First-principles data

r2SCAN gives BaF2 [Fm-3m] (fluorite-type structure, in tension along [100], other stresses relaxed) an interatomic distance for the most elongated F–F neighbor pair under 12.5% tensile strain of 3.484 angstrom and an interatomic distance for the most elongated F–F neighbor pair under 15% tensile strain of 3.562 angstrom.

r2SCAN gives SrF2 [Fm-3m] (fluorite, sheared on the (001) plane in the [100] direction, all other stresses relaxed to zero) (remark: past the first instability in r2SCAN) a d(F–F) (most elongated F–F bond, shear strain γ = 49%) of 3.502 angstrom.